DFT results

## slab model of the orthorhombic Pca21 HfO2 (011) surface (free-standing, 7 cation layers), polar axis along c, clean surfaces
HSE06 on r²SCAN+rVV10 geometries results
remark: not checked against measurements; it may have no barrier to the lower form; only metastable; the k-mesh can miss a band edge
ionization potential of the positively poled surface: 4.79 eV
VBM depth below the vacuum level of the negative polar face: 6.99 eV
E_vac − E_CBM at the positive polar face: 1.52 eV
electron affinity E_vac − EC on the side with negative bound polarization charge: 3.72 eV
calculated band gap (counting any surface states): 3.3 eV